B-niobium pentoxide, As_O, on the 8f site with 2 Nb neighbours at a mean 1.94 Å; DD-RSH-CAM (remark: this charge state isn't settled); distance from the As atom to its nearest neighbour, O (charge +7) 1.78 Å; displacement of the As atom from the lattice site (charge +7) 2.15 Å
Al2O3 on SiO2 (both amorphous), Si atom (bonded to 1 H at 1.47 Å and 3 O at 1.62 to 1.63 Å; bonded to the added H; 2.6 Å into the amorphous SiO2 from the interface) at interstitial H (charge -1; 3.8 Å into the amorphous SiO2 from the interface) in a stack; PBEsol ΔSCF on HSE06 geometries (remark: atoms' shifts narrowly missed their lab check; one small model of the interface; atoms move off their sites; the frozen core made Si's shifts 12% too large in test molecules); core-level Si 2p binding-energy shift (relative to the same atom without the defect) -1.42 eV; initial-state part of the Si 2p shift (relative to the same atom without the defect) -1.43 eV; final-state (screening) part of the Si 2p shift (relative to the same atom without the defect) 0.01 eV
monoanion [Ru(C3H2O4)(OH)(H2O)4]⁻ in water solution, octahedral, singlet, ligand bound by 1 carboxyl O; ligand, in any protonation state: malonate; B3LYP-D4/C-PCM with no outer waters; bond length from Ru to the ligand's carboxyl O 2.091 Å; bond length from Ru to hydroxide 2.082 Å; shortest bond length from Ru to water 2.147 Å; longest bond length from Ru to water 2.208 Å
amorphous In-Ga-Zn oxide (In:Ga:Zn = 5:1:6), O atom (bonded to 1 In and 3 Zn; 3.92 Å from the defect) at interstitial H (charge +1; as a hydroxyl; nearest metals Zn at 2.5 Å, Zn at 2.5 Å, Zn at 2.5 Å, Zn at 2.6 Å and Zn at 2.8 Å); r²SCAN (remark: such values missed their lab check; a learned potential made the glass; includes a lasting rearrangement of the glass); quadrupole coupling C_Q of ¹⁷O 1.31 MHz; field-gradient asymmetry η 0.74
SnO2 (P42/mnm), rutile-type structure, in shear on (110) along [001], other stresses relaxed; r²SCAN (remark: on a k-mesh that may miss the band edges); theoretical band gap (at 17.5% shear strain) 1.40 eV; theoretical band gap (at 21% shear strain) 1.29 eV; theoretical band gap (at 24.5% shear strain) 1.17 eV; theoretical band gap (at 28% shear strain) 1.07 eV; theoretical band gap (at 31.5% shear strain) 0.98 eV
an O vacancy near the interface of amorphous HfO2 on amorphous SiO2 (model 2), 5.4 Å into the amorphous HfO2 from interface 1, total charge 0, reaction: among the atoms of the O vacancy + H2, a step that breaks Hf-H, Hf-H, Hf-H and Hf-O and forms Hf-H, Hf-H, Hf-O, Hf-H and Hf-O; HISS (remark: one path at one site in one model; a more direct path may be much lower; not checked against measurements); forward barrier 1.24 eV; reverse barrier 1.20 eV
reactant-side complex (gas-phase ligand exchange, NiCl2 + SiH2I2 → NiClI + SiH2ClI), triplet; r2SCAN-D4//ωB97X-D3(BJ) (remark: not checked against measurements); enthalpy at 298 K relative to the separated reactants -52.5 kJ/mol
β-Si3N4(0001) with 6.0 F and 6.0 NH per nm², surface F atom (bonded to Si, and to Hf of the adsorbate; level with the adsorbate-free surface's top heavy atom) beside intact adsorbed HfBr4, coverage 0.67 per nm²; r2SCAN ΔSCF on r2SCAN+rVV10 geometries (remark: its lab check passed, but had no case like this); core-level F 1s binding energy (from the vacuum level of the adsorbate-free surface, calibrated to one measured line) 692.33 eV
Ag(111) + 20.8 F/nm² (adsorbed on the bare surface), reaction F(g) → F(surface), 0.86 nm² cell; RPBE//r2SCAN+rVV10 (remark: r2SCAN+rVV10 missed its lab check; a rebuilt layer, which a real surface needn't reach); mean reaction energy (from zero up to this coverage) -2.87 eV
rhombohedral perovskite lanthanum aluminate, Mg_Al, in the growth that favours it most, with chemical potentials relative to the elements of -4.85 eV for Mg and -7.22 eV for Al; r2SCAN with HSE06 band edges (remark: not checked against measurements); formation energy with Fermi level at valence band top (charge +1) 1.71 eV; formation energy with Fermi level at valence band top (charge -1) 2.20 eV; formation energy with Fermi level in mid gap -0.46 eV
Ti at the Σ5 (210)[001] symmetric tilt grain boundary in bcc W, substituting for W, 1.11 solute atoms per nm²; LAK + Landauer transport (remark: the same calculation in r2SCAN missed its lab check on pure metals' clean boundaries; may not be converged); specific resistance added to the clean boundary's 0.12 fΩ m²; specific resistance 1.71 fΩ m²; mean electron reflection probability 56.0 %; Landauer conductance per area 0.3282 ×10¹⁵ S/m²
α-alumina (R-3c), C_i, in its lowest form at each charge; HSE (remark: a doubtful state; the supercell may bias an open shell's anisotropy; not checked against measurements); slope of the formation energy with tensile biaxial strain in the (001) plane (charge -1, Fermi level at the valence band top) -489 meV/%; slope of the formation energy with tensile strain under uniaxial stress along [100] (charge -1, Fermi level at the valence band top, minimum over orientations) -216 meV/%; slope of the formation energy with tensile strain under uniaxial stress along [100] (charge -1, Fermi level at the valence band top, maximum over orientations) -116 meV/%
4H-silicon carbide (P63mc), complex formed by substitutional vanadium on the Si site and substitutional Cl on the C site, 4H polytype, charge 0, spin 1, on the quasi-cubic site of C and the quasi-cubic site of Si, about Cs symmetry, nucleus: V with 4 C at 1.98 to 2.46 Å and 1 Cl at 2.35 Å, part of the defect and with the most spin; DD-PBE0 on HSE06 geometries; net spin on the atom (in its Voronoi cell) 1.759 electrons
c-indium oxide, Pd_In, on the In site with 6 O neighbours at a mean 2.18 Å, net spin 0 μB at charge +1 and 1 μB at charge 0; r²SCAN (remark: one charge would lose its carrier to a band; such barriers missed their lab check, and real ones can be far lower); classical capture barrier from the configuration-coordinate curves (electron capture at charge +1) 0.31 eV
Si vacancy near the Si4O5N2/Si(001) interface, 7.7 Å into the Si from interface 1, at a site bonded to 4 Si; HISS (remark: one site in one model; a nearby site is lower; a lower state of another sort isn't counted; a broken-symmetry spin state; the same calculation in HSE06 missed its lab check); transition level above valence band of Si (+1/0) 0.19 eV
product complex of Ta(N(CH3)2)5 + SiH2Cl2 → Ta(N(CH3)2)4(SiHCl2) + HN(CH3)2 (gas-phase silylation), singlet; PW6B95-D3(BJ)//ωB97X-D3(BJ) (remark: not checked against measurements); enthalpy at 298 K relative to the separated reactants -25.2 kJ/mol
ruthenium (P63/mmc), substitutional-interstitial Cu-O pair (Cu on the Ru site), 96-site supercell, 1.86 Å apart, sharing no host neighbours, O beside 3 Ru; r²SCAN (remark: not checked against measurements; the interaction reaches far, so further shells and periodic images may matter); binding energy (positive if they attract) 0.218 eV
zinc-blende ZnS (F-43m), P on S's site, net spin 1 μB at charge 0 and 0 μB at charge -1; DD-r2SCAN (remark: such values missed their lab check); relaxation energy (charge 0, from the geometry of charge -1) 0.42 eV; Huang Rhys factor (charge 0, from the geometry of charge -1) 19; effective phonon energy (charge 0, along the 0/-1 configuration coordinate) 20 meV; relaxation energy (charge -1, from the geometry of charge 0) 0.60 eV; Huang Rhys factor (charge -1, from the geometry of charge 0) 20; effective phonon energy (charge -1, along the 0/-1 configuration coordinate) 28 meV
titanium monosilicide (Pnma), diffusion of interstitial Ar, at the highest saddle for diffusion along [010], Ar next to 3 Ti and 2 Si, host Ti displaced off the lattice sites; r²SCAN; shortest Ar-Ti distance 2.21 Å; shortest Ar-Si distance 2.25 Å; distance of Ar from the nearest ideal Ti site (a vacated one) 1.45 Å; length of Ar's hop 2.56 Å
bare Ir(111), N atom (in C4H12N2Si; bonded to 2 C and Si, and to Ir of the surface) of reacted SiH2(NMe2)2 (split into C4H12N2Si (on Ir) and 2 × H (on Ir)), coverage 0.98 per nm²; r2SCAN ΔSCF on r2SCAN+rVV10 geometries (remark: its lab check passed, but had no case like this; other products may be lower); core-level N 1s binding energy (from the Fermi level, calibrated to one measured line) 398.89 eV
copper (Fm-3m), (100) cleavage through a layer of substitutional P on Cu sites, 3.92 P per nm² or 1 per 4 primitive cells of the plane, neutral cell, cut between atomic planes 1.79 Å apart, with P in the crystal before cleaving; r²SCAN (remark: estimated from the stress that remains); expansion normal to the sheet 0.04 Å
diffusion of the interstitial H along the Σ7 (21-30) twin boundary in WC-type TaN; RPBE (remark: not checked against measurements); migration barrier (along [0001]) 0.43 eV; migration barrier (along [4-510]) 2.08 eV; migration barrier in the easiest direction minus the bulk's -1.46 eV; migration barrier in the easiest direction minus the bulk's, plus the segregation energy -2.76 eV
amorphous In-Ga-Zn oxide (In:Ga:Zn = 1:4:1), O atom (bonded to 1 In and 2 Ga; 3.85 Å from the defect) at an O vacancy (charge +2; the missing O was bonded to 2 Ga and 1 Zn; nearest metals Zn at 2.0 Å, Ga at 2.3 Å, Ga at 2.6 Å, In at 3.0 Å and Ga at 3.7 Å); LAK on r2SCAN geometries (remark: such values missed their lab check; a learned potential made the glass; includes a lasting rearrangement of the glass); quadrupole coupling C_Q of ¹⁷O 2.51 MHz
wurtzite aluminum nitride, Ti_Al, charge -1, 2 unpaired electrons; r²SCAN; displacement of Ti from the lattice site 0.23 Å
polar orthorhombic Pca2₁ HfO2 with Gd on an Hf site paired with a vacant O site at the 180° domain wall on (100), with the tetragonal pattern reversed and the polar layers in register, charge +1, defect at (0, 0, 0) and (0.25, -0.25, 0.25) of the non-polar parent's cell, 3-fold O site, one defect per 51 Å² of wall; r2SCAN+rVV10 (remark: not checked against measurements; uncorrected for its images' field, which can attract the wall); size of its energy difference between the two domains 0.014 eV
monoclinic ZrO2 (P21/c), Y on Zr's site next to Y on Zr's site, in its lowest form at each charge; DD-r2SCAN (remark: the pair may not be bound; not checked against measurements); lowest principal value of the elastic dipole (positive if it expands the crystal) (charge -2, Fermi level at the valence band top) 12.7 eV; middle principal value of the elastic dipole (positive if it expands the crystal) (charge -2, Fermi level at the valence band top) 18.4 eV; highest principal value of the elastic dipole (positive if it expands the crystal) (charge -2, Fermi level at the valence band top) 24.4 eV
hydrogenated amorphous silicon, with 10% H (modelled as H12Si108), reaction Si-H + NH3 → Si-NH2 + H2 of one molecule with one Si-H bond, at one 1.5 Å bond picked for a low transition state, with the attacked Si bonded to H at 1.50, Si at 2.35, Si at 2.36 and Si at 2.38 Å, and the leaving H to 1 Si; PBE0-D3(BJ) on r2SCAN+rVV10 geometries (remark: a learned potential made the glass; the highest of 2 saddles); theoretical gap of the cell at Γ (at the transition state) 1.65 eV
zb-AlN:Ga,Y with Ga on 16.7% and Y on 16.7% of cation sites, stress-free, one quasi-random Al32Ga8Y8N48 cell; r2SCAN+rVV10 (remark: not checked against measurements); energy relative to the wurtzite phase 52.0 meV per formula unit
wurtzite gallium nitride (P63mc), Mg_Ga-Ge_Ga associate, charge 0, atom: Mg with 4 N at 2.02 to 2.07 Å, part of the defect; HSE06 ΔSCF on r2SCAN geometries (remark: such values missed their lab check, which had only other elements; the frozen core may make Mg's shifts 10 to 20% too large); core-level Mg 2p binding-energy shift (relative to Mg on Ga's site at charge -1) 0.52 eV
alpha-quartz SiO2 (P3221), Ga on Si's site next to Zr on Si's site, net spin 2 μB at charge +1 and 1 μB at charge 0, in a metastable form at charge +1; HISS + one-dimensional multiphonon theory with HSE06 coupling (remark: the same atoms are lower as another defect; from an extrapolated curve; such values missed their lab check badly, and real capture can be far faster); direct multiphonon capture cross-section at 300 K (hole capture at charge 0) 1.6e-15 cm²
parallel GaSe homobilayer undergoing a sliding-induced stacking transition from AbbA BccB to AbbA CaaC, at +2% biaxial strain, sites lettered from the bottom, anions in capitals; r2SCAN+rVV10 (remark: not checked against measurements); 2D elastic constant C11 of one layer 73.5 N/m; 2D elastic constant C12 of one layer 13.9 N/m
gas-phase dissociative ionization e⁻ + V(NtBu)H3 → V(NtBu)H2⁺ (rearranged) + H + 2 e⁻; r2SCAN-D4//ωB97X-D3(BJ) (remark: not checked against measurements); thermochemical threshold energy at 0 K 8.67 eV